EtI adsorbed on diamond(100)-(2×1), with one H on each dimer atom, molecularly adsorbed at 0.99 per nm² | r2SCAN+rVV10 | shortest nonbonded distance from adsorbate I to surface H 3.19 Å | largest change in I-C bond length on adsorption 0.004 Å | largest change in C-C bond length on adsorption -0.001 Å | largest change in C-H bond length on adsorption 0.001 Å
EtI adsorbed on α-cristobalite SiO2(101) with 2.4 OSiMe3 and 2.4 OH per nm², coverage 0.61 per nm², intact | r2SCAN+rVV10 (remark: one of several forms of this termination) | shortest nonbonded distance from adsorbate I to surface H 3.12 Å | largest change in I-C bond length on adsorption 0.009 Å | largest change in C-H bond length on adsorption 0.005 Å | largest change in C-C bond length on adsorption -0.002 Å